Computed values

LaDyO2Cl2 [P4mm] | r2SCAN+rVV10 | hole self-trapping energy: 0.56 eV | ε_STH − ε_VBM: 1.57 eV | self-trapped hole (STH) migration energy: 0.21 eV
MnRhGe [Ima2], (110) surface | r²SCAN | surface energy: 1.56 J m-2
Cs3Mo2O8 [C2/m] | r2SCAN+U | theoretical density: 4.23 g/cm3 | signed distance to the hull of all other phases (positive above): 84 meV/atom
Hf2TaW3 [R-3m] | r²SCAN | net magnetic moment μ: 0.00 Bohr magnetons per atom
Cs4ZnSe4 [P21/m], (101) surface | r2SCAN+rVV10 | surface energy: 0.22 J m-2
K2Li3MnO4 [P42/nnm] | r2SCAN+U | theoretical density: 2.78 g/cm3 | signed distance to the hull of all other phases (positive above): 28 meV/atom
(001) LuZrSn surface [P4/nmm] | r²SCAN | surface energy: 0.81 J m-2
2H-MoSe2 | r²SCAN | theoretical density: 6.47 g/cm3 | signed distance to the hull of all other phases (positive above): -239 meV/atom | cohesive energy: 4.31 eV/atom; vs expt.: density = 6.9 g/cm³ (hexagonal, 298 K), cohesive energy = 4.55 eV per atom (heats of formation)
AgCuZnSnTe4 [I-4], (110) surface | r2SCAN+rVV10 | surface energy: 0.49 J m-2
Sc7O3N4 [R3m] | r²SCAN | theoretical density: 3.91 g/cm3 | signed distance to the hull of all other phases (positive above): 274 meV/atom | cohesive energy: 6.41 eV/atom | electronic density of states at the Fermi level N(EF): 0.39 per eV per atom
Sr4Ga6O12(O2) [R3], (01-12) surface | r²SCAN | surface energy: 1.06 J m-2
(0001) Mo2N surface [P63/mmc], slab: large | RPBE | ΔE_H (RPBE): -0.55 eV | ΔE_N (RPBE): -1.12 eV | difference in energy of adsorption (H minus N) at the GGA-RPBE level: 0.57 eV